α-cristobalite SiO2(101) with 4.9 single silanols per nm², C atom (in C9H16HfN2; bonded to 2 H and N) of the adsorbed product of the step O-Hf(C5H5)(NMe2)2* + H → O-Hf(C5H5)(NMe2)(NMeCH2)* + H2 (earlier: HfCp(NMe2)3 binds at O-H and loses NMe2 as HNMe2), coverage 0.61 per nm² by r²SCAN on r²SCAN+rVV10 geometries (remark: the product may have lower forms) -> Bader effective charge of carbon in the ground state 0.44 e, Bader charge on C in the core-hole state, including the charge of the hole -0.61 e, local spin moment ms(C) in the ground state 0.36 μ_B, C local magnetic moment (spin part, with core hole) 0.27 μ_B, Bader electrons gained by the adsorbate upon core-hole creation (overestimates the charge transfer) 0.10